The (11-20) surface plane of LiNbO3-type lithium tantalate (10.3 Å film) was studied in CHGNet 0.3.0 (machine-learned potential), where its surface energy σ equals 0.9 J/m².

Ga2 N12 Sc9 Y1 (space group C2/m, no. 12) was studied in MACE-MPA-0+D3(BJ) (machine-learned potential), where its E<sub>form</sub> equals -1.7 eV per atom.

Within RPBE, HfMoC (space group P3m1) (remark: doubtful: it includes the strain energy of another functional's geometry) is found to have an E<sub>form</sub> of -0.4 eV per atom.

Within MACE-MPA-0 (machine-learned potential), a neutral Co vacancy in Ti3Co3Ge2Si (space group P3) (27-atom cell, from the pure elements) is found to have an energy of formation of 1.6 eV.

ordered Hf<sub>0.5</sub>Ti<sub>0.5</sub>N (space group Pmmn, no. 59) was studied in r²SCAN, where its lattice parameter a equals 3.052 Å, its b equals 5.286 Å and its c-axis length equals 5.251 Å.

Se5 Te1 (space group C2, no. 5) was studied in GGA-PBEsol, where its compression modulus equals 32 GPa.

A neutral sulfur vacancy (V<sub>S</sub>) in Mo1 S1 Te3 W1 (space group P3m1, no. 156) (24-atom cell, from the pure elements) was studied in DFT-LDA (remark: doubtful: it includes the strain energy of another functional's geometry), where its energy of formation equals 4.5 eV.

Within GGA-PBEsol, neutral hydrogen at an interstitial site (H<sub>i</sub>) in As3 Ga2 In2 P1 (space group R3m, no. 160) (32-atom cell) is found to have a largest host-atom relaxation distance of 0.564 Å.

Within DFT-LDA, substitutional bismuth on the arsenic site (Bi<sub>As</sub>) in ilmenite-type lithium metaarsenate (1 in 8) (remark: doubtful) is found to have an energy of substitution of 2.7 eV.

PtTe (space group R-3m) was studied in rev-vdW-DF2, where its D(E) averaged from about 0.2 eV below to about 0.2 eV above E<sub>F</sub> equals 0.487 states/eV per atom and its mean Fermi velocity ⟨v<sub>F</sub>⟩ equals 7.838 10⁵ m/s.

Substitutional sulfur on the antimony site (S<sub>Sb</sub>) (site 2 of 2) in As1 Ga3 Sb2 (space group P3m1, no. 156) (1 in 8) was studied in GGA-PBEsol, where its energy of substitution equals -0.2 eV.

Within GGA-PBE, the (110) surface plane of C1 N1 Ti2 (space group P4/mmm, no. 123) (8.5 Å film) (remark: doubtful: it includes the strain energy of another functional's geometry) is found to have a surface energy σ of 1.3 J/m².

Within GGA-PBEsol, Pb6 S1 Se1 Te4 (space group Cmmm, no. 65) is found to have a G<sub>Hill</sub> of 27.05 GPa, a Hill-averaged Young's modulus of 68.16 GPa, a largest normal-mode wavenumber at the simulation cell's Brillouin-zone center of 176.6 cm^-1, a VRH Poisson's ratio of 0.260, a v<sub>L</sub> (polycrystal) of 3.184 km/s and a shear sound speed (polycrystalline) of 1.814 km/s.

Within PET-OMat-S (machine-learned potential), C3 Ge1 Si5 Sn1 (space group Cm, no. 8) (remark: doubtful: the cell and its end members may not have kept one structure) is found to have a mixing energy relative to Si<sub>5</sub>C<sub>3</sub>Ge<sub>2</sub> and Si<sub>5</sub>C<sub>3</sub>Sn<sub>2</sub> in the Cm structure of 27.91 meV/atom.

The (100) surface of HfZrO4 (space group C2/m) (17.7 Å film) was studied in GGA-PBE (remark: doubtful: the cells may differ in a second way, such as a distortion that only some of them made, so their differences needn't come from the stated change), where its electron affinity equals 3.0 eV.

A freestanding sheet of Mo1 S2 Se2 W1 (space group Cm, no. 8) (1 layer) was studied in PBE+D3(BJ), where its electron affinity equals 3.9 eV.

Neutral silicon on the tin site (Si<sub>Sn</sub>) in Ge2 Si3 Sn1 (space group P3m1, no. 156) (24-atom cell) was studied in r²SCAN, where its D(E) averaged from about 0.4 eV below to about 0.4 eV above E<sub>F</sub> equals 0.047 states/eV per atom.

Substitutional silicon on the tin site (Si<sub>Sn</sub>) (site 2 of 2) in Hf1 O8 Sn3 (space group C222, no. 21) (1 in 12) was studied in r2SCAN+rVV10 (remark: doubtful: it includes the strain energy of another functional's geometry), where its energy of substitution equals -1.7 eV.

Within MACE-MPA-0 (machine-learned potential), Pd1 Pt1 S2 (space group I4<sub>1</sub>22, no. 98) is found to have a compression modulus of 108 GPa.

Within DFT-LDA, Hf2CoAuSn2 (space group R3m) is found to have an electron effective mass of 1.05 m0.

Within GGA-PBEsol, B4 Hf1 Sc1 (space group Immm, no. 71) is found to have an E<sub>form</sub> of -1.0 eV per atom.

Within GGA-PBEsol, the (010) surface of AlBN2 (space group Cm) (5.4 Å film) is found to have an electron affinity of 3.0 eV.

Within GGA-PBE, substitutional gallium on the silicon site (Ga<sub>Si</sub>) (site 1 of 2) in Nb1 O8 Si2 Y1 (space group I-4m2, no. 119) (25% Ga) is found to have a lattice parameter a of 6.789 Å, a c-axis length of 6.102 Å, a mean distance between the dopant and its 4 nearest neighbours of 1.832 Å and a volume change per atom of 3.595 %.

Within vdW-DF2, PbSeO3 (space group P21/m) is found to have a computed bandgap energy of 2.5 eV. Measurements on it find a band gap of 3.17 eV.

SnGeO2 (space group P4/nmm) (under -0.75% of biaxial strain in the (001) plane) was studied in HSE03, where its computed maximum gap around the Fermi energy equals 1.251 eV and its computed gap between the highest occupied and lowest unoccupied levels equals 1.251 eV.

A film, in (110) orientation, of tungsten (about 9 Å thick) was studied in GGA-PBEsol, where its lattice parameter a equals 3.152 Å, its b equals 4.458 Å, its average nearest-neighbor distance equals 2.674 Å and its thickness between the outermost atoms equals 6.561 Å.

Within PBE+D3(BJ), In1 S6 Sb3 (space group Cm, no. 8) is found to have a computed maximum gap around the Fermi energy of 0.425 eV and a computed gap between the highest occupied and lowest unoccupied levels of 0.425 eV.

A neutral nitrogen vacancy (V<sub>N</sub>) (next to 6 Hf) in Hf1 N2 Nb1 (space group P-3m1, no. 164) (32-atom cell, from the pure elements) was studied in vdW-DF2 (remark: doubtful: it includes the strain energy of another functional's geometry), where its energy of formation equals 3.4 eV.

The (0001) surface plane of C1 Cr2 N1 (space group P-3m1, no. 164) (8.1 Å film) was studied in WC (remark: doubtful: it includes the strain energy of another functional's geometry), where its surface energy σ equals 0.8 J/m².

SrSnS3 (space group Pnma) was studied in HSE06@PBE, where its computed smallest direct gap equals 1.778 eV.

The (100) surface of Li2AuNiO4 (space group I-4m2) (4.3 Å film) was studied in MACE-MPA-0 (machine-learned potential), where its surface energy σ equals 0.6 J/m².

Substitutional phosphorus on the sulfur site (P<sub>S</sub>) in Ni3 Pb2 S2 (space group R-3m, no. 166) (25% P) was studied in GGA-PBE, where its computed gap between the highest occupied and lowest unoccupied levels equals 0.000 eV.